Simulation summary

crystal & space group & system & experiment & theory & remark & ionization potential [eV] \\
\hline
BiSbTe$_3$ & R3m & atomically thin sheet, number of layers: 3 & - & HSE06@PBE & doubtful & 4.9 \\
zinc-blende InSb & F-43m & (110) surface, 13.8 Å film & ionisation energy = 4.77 eV (single crystal, (110) face, photoelectric threshold) & WC & - & 4.4 \\
Ga2AlAs3 & Imm2 & (010) surface, 18.1 Å film & - & r2SCAN & - & 5.3 \\
ZrO2 & - & (001) film, about 8 Å thick, with Ge for the outermost Zr & - & PBE & - & 7.0 \\